| Crystal | Symmetry | Functional | Result |
|---|---|---|---|
| HfS6Ti2 | C2/m, No. 12 | r2SCAN+D3(BJ) | mean distance from Ti to its 6 nearest neighbours 2.432 Å |
| N2OTiZr | C2/m, No. 12 | hybrid DFT (HSE06) | mean distance from Ti to its 6 nearest neighbours 2.044 Å; mean distance from Zr to its 6 nearest neighbours 2.177 Å |
| HfMg3N6TiZr | C2, No. 5 | DFT (r2SCAN) | mean distance from Ti to its 6 nearest neighbours 2.125 Å; mean distance from Zr to its 6 nearest neighbours 2.201 Å |